Simulation summary

Q: What does PET-OMat-S (machine-learned potential) give for Ni₃Ag₃Sn₂ intermetallic in #6?
A: The ΔEf is 0.01 eV atom⁻¹.

Task: estimate the PET-MAD-S 1.6 (machine-learned potential) result for Mg2Ag3In3 in P-6m2.
Answer: ΔEf -0.12 eV atom⁻¹

Task: estimate the PBE+D3(BJ) result for Se₃O₄ in #47.
Answer: ΔEf -0.21 eV atom⁻¹

Q: What does r2SCAN give for W₃MoGe₃Si₅ in #99 (remark: doubtful: it includes the strain energy of another functional's geometry)?
A: The ΔEf is -0.18 eV atom⁻¹.

Q: What does PBE+D3 give for zinc-blende CdTe in F-43m (remark: doubtful: it includes the strain energy of another functional's geometry)?
A: The ΔEf is -0.40 eV atom⁻¹.
When CdTe (F-43m) is measured, the formation enthalpy is -23.5 kcal/mol (298 K).

Q: What does LDA give for YGa₂Al₃N₆ (yttrium gallium aluminum nitride) in #156 (remark: doubtful: it includes the strain energy of another functional's geometry)?
A: The ΔEf is -1.27 eV atom⁻¹.

Task: estimate the PBE result for Zr₂MoN₃ (zirconium molybdenum nitride) in #164 (remark: doubtful: it includes the strain energy of another functional's geometry).
Answer: ΔEf -1.38 eV atom⁻¹

Q: What does PBEsol give for BaCaZr2O6 in Cmmm?
A: The ΔEf is -3.33 eV atom⁻¹.

Task: estimate the PBE+U result for Ba₄Y₂Co₆O₁₃ (barium yttrium cobalt oxide) in #69.
Answer: ΔEf -2.34 eV atom⁻¹

Task: estimate the rev-vdW-DF2 result for TaHfWC3 in I4mm (remark: doubtful: it includes the strain energy of another functional's geometry).
Answer: ΔEf -0.53 eV atom⁻¹

Task: estimate the r2SCAN result for Nb₃W₃C₂N₄ in #8.
Answer: ΔEf -0.66 eV atom⁻¹

Q: What does SevenNet-0+D3(BJ) (machine-learned potential) give for ordered In₀.₁₂₅Ga₀.₈₇₅Te in #156?
A: The ΔEf is -0.31 eV atom⁻¹.

Task: estimate the SevenNet-0 (machine-learned potential) result for Mn₅FeGe₂ (manganese iron germanide) in #38.
Answer: ΔEf -0.09 eV atom⁻¹

Q: What does BLYP give for Nb₄Ni₃P₈ (niobium nickel phosphide) in #115 (remark: doubtful: it includes the strain energy of another functional's geometry)?
A: The ΔEf is -0.42 eV atom⁻¹.

Task: estimate the PBEsol result for MgPb₂Zn₅Te₈ (magnesium lead zinc telluride) in #156 (remark: doubtful: it includes the strain energy of another functional's geometry).
Answer: ΔEf -0.34 eV atom⁻¹

Task: estimate the PBEsol result for YSc₃AlInAs₆ in #25.
Answer: ΔEf -0.88 eV atom⁻¹